First-principles data

ReB3 (R-3m, No. 166), (0001) biaxial strain, ε = +3% by SCAN+rVV10 -> electronic DOS in a window of about ±0.2 eV centered on the Fermi energy 0.336 states/eV per atom, ΔE vs. the undeformed cell 24.06 meV/atom, avg. in-plane stress (+ = tension) 13.86 GPa
CaInSn (P63/mmc, No. 194), 1.5 GPa by r²SCAN+SOC -> electronic DOS in a window of about ±0.2 eV centered on the Fermi energy 0.311 states/eV per atom
Hf3Nb2C4 (C2/m, No. 12) by r2SCAN meta-GGA -> electronic DOS in a window of about ±0.2 eV centered on the Fermi energy 0.277 states/eV per atom
Ta3Cr5 (Cmmm, No. 65) by DFT (PBEsol) -> electronic DOS in a window of about ±0.2 eV centered on the Fermi energy 0.647 states/eV per atom